stillwellite-type CaBPO$_{5}$
functional: LAK
remark: doubtful: it includes the strain energy of another functional's geometry
formation enthalpy: -2.92 eV per atom

Sr2Mg2SiSn in P21/m
functional: hybrid DFT (HSE06)
remark: doubtful: it includes the strain energy of another functional's geometry
formation enthalpy: -0.52 eV per atom

In$_{5}$GaAlAs$_{7}$ in R3m, No. 160
functional: MS-B86bl
remark: doubtful: it includes the strain energy of another functional's geometry
formation enthalpy: -0.06 eV per atom

RbF$_{5}$ in I4$_{1}$/amd, No. 141
functional: DFT (r2SCAN)
formation enthalpy: -1.00 eV per atom